Computed values

unsupported (111) nanosheet comprising 5 cationic layers of orthorhombic Pbcn-HfO₂, indices referred to a 4.9 × 5.7 × 5.2 Å cell, in-plane lattice parameters optimized, as-cut areas used, clean surfaces; r2SCAN on r2SCAN+rVV10 geometries (remark: not checked against measurements); energy of the parent bulk crystal relative to the bulk monoclinic (P21/c) phase: 92.7 meV per cation
Pca2_1 ZrO₂ (101) slab in vacuum (8 cation layers), polar axis: c, adsorbed H₂O: 3 per face, cell area: 37 Å²; LDA on r2SCAN+rVV10 geometries (remark: not checked against measurements); energy of the parent bulk crystal relative to the bulk monoclinic (P21/c) phase: 40.1 meV per cation